Simulation summary

According to learned potential, on a structure that it relaxed and DFT didn't, the (001) facet of TiPd3O5 (P2/m) has a MLIP adsorption energy of H (MLIP-relaxed structure, no DFT relaxation) of -0.63 eV, an adsorption energy of H2O predicted by a machine-learned interatomic potential on its own optimized structure, with no DFT optimization of -1.04 eV and a H adsorption energy minus H2O adsorption energy from a machine-learned potential (geometry optimised with that potential, not DFT) of 0.41 eV.